Computed values

r²SCAN gives orthorhombic K<sub>2</sub>AgVSe<sub>4</sub> (Fddd) a band gap E<sub>g</sub> neglecting spin-orbit coupling (r2SCAN) of 1.23 eV. r²SCAN predicts that monoclinic C<sub>6</sub>H<sub>8</sub>N<sub>2</sub>S<sub>4</sub> (P2<sub>1</sub>/c) has a band gap E<sub>g</sub> neglecting spin-orbit coupling (r2SCAN) of 2.77 eV. r²SCAN gives monoclinic NaAl(AsO<sub>4</sub>)F (C2/c) a band gap E<sub>g</sub> neglecting spin-orbit coupling (r2SCAN) of 4.76 eV. r²SCAN predicts that rhombohedral CsBrO<sub>3</sub> (caesium bromate) (R3m) has a band gap E<sub>g</sub> neglecting spin-orbit coupling (r2SCAN) of 4.59 eV. r²SCAN predicts that Cs3CaCd2F9 (P-3m1) has a band gap E<sub>g</sub> neglecting spin-orbit coupling (r2SCAN) of 5.27 eV. r²SCAN gives monoclinic RbBeInBr<sub>4</sub> (P2<sub>1</sub>/m) a band gap E<sub>g</sub> neglecting spin-orbit coupling (r2SCAN) of 3.86 eV. r²SCAN gives cubic Cs<sub>2</sub>SeI<sub>6</sub> (Fm-3m) a band gap E<sub>g</sub> neglecting spin-orbit coupling (r2SCAN) of 0.87 eV. r²SCAN gives orthorhombic Ag<sub>2</sub>SeO<sub>4</sub> (silver(I) selenate) (Fddd) a band gap E<sub>g</sub> neglecting spin-orbit coupling (r2SCAN) of 0.91 eV.